Calculated properties

At the r²SCAN level, CuNi9Sb2 (P4/mmm) shows a V_zz(Cu) of 1.20 ×10²¹ V/m², an electric field gradient asymmetry η at the copper nucleus of 0.00, a magnitude of the Cu quadrupole coupling constant of 6.38 MHz, a highest NQR transition frequency for Cu of 3.19 MHz, a V_zz(Sb) of 1.64 ×10²¹ V/m² and an electric field gradient asymmetry η at the antimony nucleus of 0.00. At the r²SCAN+rVV10 level, C2H4N5NaO6 (C2/c) shows a V_zz(Na) of 0.77 ×10²¹ V/m², an electric field gradient asymmetry η at the sodium nucleus of 0.85, a magnitude of the Na quadrupole coupling constant of 1.93 MHz, a highest NQR transition frequency for Na of 1.07 MHz, a V_zz(C) of 1.45 ×10²¹ V/m² and an electric field gradient asymmetry η at the carbon nucleus of 0.08. At the r²SCAN level, GaZn3Rh4 (I4/mmm) shows a V_zz(Rh) of 1.07 ×10²¹ V/m², an electric field gradient asymmetry η at the rhodium nucleus of 0.96, a V_zz(Ga) of 0.08 ×10²¹ V/m², an electric field gradient asymmetry η at the gallium nucleus of 0.00, a magnitude of the Ga quadrupole coupling constant of 0.329 MHz and a highest NQR transition frequency for Ga of 0.165 MHz. At the r²SCAN level, Ni12NbSb3 (P4/mmm) shows a V_zz(Nb) of 2.75 ×10²¹ V/m², an electric field gradient asymmetry η at the niobium nucleus of 0.00, a magnitude of the Nb quadrupole coupling constant of 21.2 MHz and a highest NQR transition frequency for Nb of 3.54 MHz.